{"compound": "CuAu-ordered In0.5Ga0.5Sb", "system": "biaxially strained by -4.5% in the (110) plane, cell otherwise fixed", "method": "PBE+D3", "ΔE vs. the undeformed cell [meV atom⁻¹]": 46.41, "average in-plane stress (tensile positive) [GPa]": -5.597}
{"compound": "Fe3Ge", "space_group": "Pm-3m, cubic", "system": "-1.5% [110] uniaxial strain", "method": "r2SCAN meta-GGA", "remark": "doubtful", "ΔE vs. the undeformed cell [meV atom⁻¹]": 1.888, "σ_uniaxial (tensile > 0) [GPa]": -3.320}
{"compound": "beta-quartz SiO2", "system": "biaxially strained by +3% in the (0001) plane, cell otherwise fixed", "method": "PET-OMat-S (machine-learned potential)", "ΔE vs. the undeformed cell [meV atom⁻¹]": 21.67, "average in-plane stress (tensile positive) [GPa]": 7.954}
{"compound": "SnSSe", "space_group": "P-3m1, trigonal", "system": "(0001) biaxial strain, ε = -2.4%", "method": "DFT-LDA", "ΔE vs. the undeformed cell [meV atom⁻¹]": 12.45, "average in-plane stress (tensile positive) [GPa]": -3.648}